a parallel bilayer of MoSi2N4 midway between AbBcBbA BcCaCcB and AbBcBbA CaAbAaC stacking, under a vertical pressure of 2 GPa, sites lettered from the bottom, anions in capitals / DFT (LDA) (remark: not checked against measurements) / energy (enthalpy) relative to AbBcBbA BcCaCcB stacking 17.96 meV per unit cell / interlayer distance between facing atomic planes 2.885 Å
substitutional Co impurity at a lattice site 0.7 Å beneath the (10-10) surface of Ru / rev-vdW-DF2 (remark: this method missed its lab check on pure metals; its moment differs between functionals, so its structure may too; reference state: its moment differs between functionals, so its structure may too; reference state: a lower magnetic state may have been missed) / segregation energy relative to the equivalent site 4.6 Å below the surface (negative if this site is favored) -0.18 eV
CHCHCHCC(ads) → CHCHCH(ads) + C2(ads) on η2-phase CuAl(001), Al/Cu-terminated, Miller indices referred to axes b < c < a / RPBE//rev-vdW-DF2 (remark: not checked against measurements; the surface itself rearranges) / reaction energy at infinite separation of the adsorbed species 0.16 eV
bare, unpassivated (-111) surface of the monoclinic polymorph of HfO2, C atom (bonded to 3 H and N; one of 6 alike) of intact adsorbed SiH(NMe2)3, coverage 0.76 per nm² / r2SCAN on r2SCAN+rVV10 geometries / Bader effective charge of carbon in the ground state 0.33 e / C Bader charge (core-hole state, incl. hole charge) -0.79 e / core-hole-induced increase in the adsorbate's Bader electron count (overestimates CT) 0.14 / initial-state C 1s CLS range over like atoms (max − min) 0.37 eV
BH3 adsorbed on Ir(111) already carrying 21.3 B adatoms per square nanometre, 1.03 nm² cell / RPBE//rev-vdW-DF2 (remark: the same calculation in rev-vdW-DF2 missed its lab check on clean surfaces; the surface itself rearranges; the layer rearranges into a higher form than its reference, and a lower one may exist; the search may have missed a lower arrangement of the layer) / change in adsorption energy relative to the clean surface (positive = weaker binding) 0.28 eV
interstitial Li in amorphous Ru37Ta37N26, relaxed from the largest voids, mean over sites / DFT (r2SCAN) (remark: a learned potential made the glass) / net atomic charge of Li at its resting site from Bader analysis 0.85 e / atoms-in-molecules (AIM) volume of Li at its stable site 2.7 Å3 / magnetic moment of Li at rest (not at a saddle point) 0 μB / shortest Li–X distance (X = any atom), relaxed geometry 1.92 Å
hexagonal La2O3 (space group P-3m1), vanadium (V, which isn't a vacancy) on La's site, net spin 3 μB at charge -1 and 4 μB at charge -2, in a metastable form at charge -1 / hybrid DFT (HSE06) (remark: it has rearranged away from the named sites; such values missed their lab check) / relaxation energy in charge state -1, from the equilibrium geometry of charge state -2 1.19 eV / mean number of phonons emitted (Huang–Rhys factor) on relaxing in charge state -1 from the charge -2 geometry 36 / effective vibrational quantum ħΩ at charge -1 along the generalized coordinate Q between charge states -1 and -2 29 meV / relaxation energy in charge state -2, from the equilibrium geometry of charge state -1 1.07 eV / mean number of phonons emitted (Huang–Rhys factor) on relaxing in charge state -2 from the charge -1 geometry 31 / effective vibrational quantum ħΩ at charge -2 along the generalized coordinate Q between charge states -1 and -2 29 meV
a-InGaZnO (In:Ga:Zn = 3:1:1), O atom (bonded to 1 In and 3 Zn at 2.01 to 2.13 Å), defect-free, quenched sample 8 / HSE06 on r2SCAN geometries (remark: such values missed their lab check; a learned potential made the glass) / ¹⁷O quadrupole coupling C_Q (eQV_zz/h) 3.85 MHz
gaseous Hf(NEtMe)4, name: tetrakis(ethylmethylamido)hafnium (TEMAH) / G0W0@ωB97X-D3(BJ)//ωB97X-D3(BJ) (remark: not checked against measurements) / electron binding energy of occupied level 19, numbered downward from the highest with degenerate levels taken together 23.6 eV / electron binding energy of occupied level 20, numbered downward from the highest with degenerate levels taken together 26.7 eV / electron binding energy of occupied level 21, numbered downward from the highest with degenerate levels taken together 39.1 eV
amorphous In-Ga-Zn oxide (In:Ga:Zn = 2:1:3), O atom (neighbours Zn at 2.01 Å (which has 4 O), In at 2.13 Å (5 O), In at 2.16 Å (5 O), In at 2.23 Å (5 O); 2.6 Å from the defect) at an O vacancy holding two H (charge 0; as two H on metals; the missing O was bonded to 3 In and 1 Zn; nearest metals In at 2.0 Å, In at 2.1 Å, Zn at 2.5 Å, In at 2.6 Å and Zn at 3.2 Å) / LAK ΔSCF on r2SCAN geometries (remark: not checked against measurements; a learned potential made the glass) / oxygen 1s core-level binding energy minus its mean value in the film without defects 0.05 eV
tungsten carbide (space group P-6m2), vacancy-mediated vanadium diffusion, on W's site, paired with a vacancy of W / DFT (r2SCAN) (remark: not checked against measurements) / vacancy–solute binding energy, positive for attraction 0.19 eV
Cl on O's site in amorphous Ga-Zn oxide (Ga:Zn = 1:2) / DFT (r2SCAN) (remark: a learned potential made the glass; not checked against measurements; a lower hop is often missed; one hop doesn't show how mobile it is) / SD of the lowest hop barrier over sites, Cl hopping at charge +1 0.46 eV